Calculated properties

Rb3UNp2S6 (C2/m), 237Np Mössbauer spectrum by r2SCAN+rVV10 → δ(Np) relative to NpAl2 23 mm/s
rhombohedral KCmTe2 (R-3m) by r2SCAN+rVV10 → Cm–Te nearest-neighbor distance 3.15 Å, minimum K–Te interatomic distance 3.49 Å
rhombohedral MgO3Pd (R3c) by r2SCAN shifted to the HSE06 gap → RI at 589 nm (polarization ⊥ c) 3.38, refractive index for 589 nm light polarised parallel to the c-axis 3.52
orthorhombic B12CNaP (Ima2) by r2SCAN meta-GGA → electric field gradient Vzz at P 4.68 ×10²¹ V/m², electric field gradient asymmetry η at the phosphorus nucleus 0.02
Ca3CuIn3Sn2 (P-62m) by r2SCAN meta-GGA → average QTAIM atomic volume of Ca 15.0 Å³, average QTAIM atomic volume of Cu 21.7 Å³, average QTAIM atomic volume of In 28.3 Å³, average QTAIM atomic volume of Sn 38.2 Å³
ScZrAuZn (Pmm2) by r2SCAN meta-GGA → absolute local spin moment on Zr including SOC 0.44 μ_B
tetragonal CeO8Pa2Pb (I-4m2) by r2SCAN meta-GGA → in-plane (ab) electron effective mass 13 m0, c-axis electron effective mass 12 m0
tetragonal BLi2N2Rb (I4/mmm) by r2SCAN meta-GGA → hole effective mass in the ab plane 3.0 m0, m*h,∥c 0.64 m0
hexagonal InSc3 (P63/mmc) by r2SCAN meta-GGA → incompressibility 68 GPa
trigonal Cl6HgInNa (P-31c) by r2SCAN+rVV10 → hull distance 10 meV atom⁻¹, atomization energy per atom 2.78 eV/atom, volumetric mass density 4.01 g/cm3, ΔEf with SOC -1.395 eV/atom
monoclinic Cl6MgTe (C2/m) by r2SCAN + SOC → magnitude of the valence-band spin splitting 0.00 meV, valence-band linear Rashba/Dresselhaus spin-splitting coefficient 0.00 eV Å, spin-splitting energy ΔE (CB) 0.00 meV, coefficient α of the linear-in-k spin splitting in the conduction band 0.00 eV Å
Y8C3NSe4 (R-3m) by r2SCAN meta-GGA → electric field gradient Vzz at C 0.25 ×10²¹ V/m², electric field gradient asymmetry η at the carbon nucleus 0.71, electric field gradient Vzz at N 0.17 ×10²¹ V/m², electric field gradient asymmetry η at the nitrogen nucleus 0.00, N NQCC (absolute value) 0.082 MHz, highest pure quadrupole resonance frequency of nitrogen 0.062 MHz
hexagonal Mg3SrZn3 (P63/m) by r2SCAN meta-GGA → perceptual lightness L* 89, a* coordinate in CIELAB color space 0.00, yellowness (b*) 1, CIE 1976 a,b chroma 1
monoclinic N2P3Th4 (C2/m) by r2SCAN meta-GGA → N 2p orbital occupancy per atom 3.8, nitrogen 2p band centre (filled states only, Fermi level at zero) -3.65 eV
monoclinic Cl4NaV (C2/c) by r2SCAN+U+rVV10 → E_form -1.66 eV/atom
PbGeO3 (Pm-3m) by r2SCAN + SOC → r2SCAN band gap with spin-orbit coupling 0.13 eV; vs experiment: PbGeO3 (phase not stated): optical gap 3.94 eV (powder, nanostructure, flower-like microstructures of nanorods 100-300 nm wide, optical absorption edge)
Ta5Mo4Mn (P4/mmm) by r2SCAN meta-GGA → perceptual lightness L* 77, a* coordinate in CIELAB color space 1, yellowness (b*) 0.00, CIE 1976 a,b chroma 1
tetragonal BaGePRh2 (I4mm) by r2SCAN meta-GGA → average Ba Bader charge 1.32 e, average Rh Bader charge -0.36 e, average Ge Bader charge -0.16 e, average P Bader charge -0.44 e
Ba2Cu(BO3)2 (C2/m) by r2SCAN+U → magnetic moment 0.00 μ_B/atom
rhombohedral CeRbTe2 (R-3m) by r2SCAN+rVV10 → occupied Te 5s band centre relative to the VBM -10.36 eV, Te 5p orbital occupancy per atom 4.8, occupied Te 5p band centre relative to the VBM -2.00 eV
monoclinic BiGeTe2Y4 (P2/m) by r2SCAN+rVV10 → wavelength at the reflectance minimum 440 nm, minimum reflectance of the dip 32 %
monoclinic Bi2NiSr (C2/m) by r2SCAN+rVV10 → perceptual lightness L* 79, a* coordinate in CIELAB color space 0.00, yellowness (b*) 22, CIE 1976 a,b chroma 22
L21 Fe2GeV by r2SCAN meta-GGA → volume per atom 11.9 A^3/atom
tetragonal AgTe4Y5 (I4/m) by r2SCAN+rVV10 → electric field gradient Vzz at Ag -9.10 ×10²¹ V/m², electric field gradient asymmetry η at the silver nucleus 0.00, electric field gradient Vzz at Te -3.77 ×10²¹ V/m², electric field gradient asymmetry η at the tellurium nucleus 0.97
Y2MgZrN (P4/mmm) by r2SCAN meta-GGA → Re(ε) at 633 nm 5.2, dielectric loss factor ε″ at 633 nm wavelength 14
triclinic Cu3F5O (P-1) by r2SCAN meta-GGA → minimum Cu–F interatomic distance 1.85 Å, minimum Cu–O interatomic distance 1.87 Å
monoclinic Be2F8KTl (C2/m) by r2SCAN meta-GGA → splitting of the top two valence bands 0.02 eV
monoclinic C2H12Fe2N2O10P2 (P21/c) by r2SCAN+U+rVV10 → bulk/shear modulus ratio 2.23, longitudinal speed of sound 6.02 km s⁻¹, transverse elastic wave velocity vt 3.19 km s⁻¹, average sound speed v_avg 3.57 km s⁻¹, Debye temperature 523 K, lower limit of lattice thermal conductivity 1.7 W/(m K)
monoclinic IrNb (P21/m) by r2SCAN meta-GGA → stiffness coefficient c11 458 GPa, stiffness coefficient c12 153 GPa, stiffness coefficient c13 140 GPa, stiffness coefficient c22 430 GPa, stiffness coefficient c23 211 GPa, stiffness coefficient c33 468 GPa
orthorhombic GeRu4Ta3 (Pmmm) by r2SCAN meta-GGA → electric field gradient Vzz at Ge 2.42 ×10²¹ V/m², electric field gradient asymmetry η at the germanium nucleus 0.56, Ge NQCC (absolute value) 11.5 MHz, highest pure quadrupole resonance frequency of germanium 1.87 MHz
tetragonal Au2CuLa4Sb8 (I-42m) by r2SCAN+rVV10 → plasma energy 4.32 eV, root-mean-square Fermi velocity 7.18 ×10⁵ m/s, product of electrical resistivity ρ and carrier mean free path λ 21.4 ×10⁻¹⁶ Ω m², minimum plasma frequency 2.17 eV, largest intraband plasma frequency 5.06 eV, resistivity × MFP along the best axis 16.6 ×10⁻¹⁶ Ω m²
monoclinic Pd2Pt6Rh (C2/m) by r2SCAN meta-GGA → Rh 4d PDOS at EF (states/eV/Rh atom) 1.59, Pd 4d PDOS at EF (states/eV/Pd atom) 0.94, Pt 5d PDOS at EF (states/eV/Pt atom) 1.05